[PBEsol on r2SCAN+rVV10 geometries] anatase polymorph of TiO₂ with 2 Sc and 1 Mo incorporated substitutionally at Ti sites for every 16 formula units, lowest-energy configuration found, relaxed to zero stress, space group P4̄m2, parent anatase axes with a ≤ b (remark: not checked against measurements): mean Born effective charge Z*aa of Mo = 6.74 e, average Z*bb(Mo) = 6.74 e, mean molybdenum Born dynamical charge along c = 7.10 e, mean Born effective charge Z*aa of O = -3.14 e, average Z*bb(O) = -3.14 e, mean oxygen Born dynamical charge along c = -2.73 e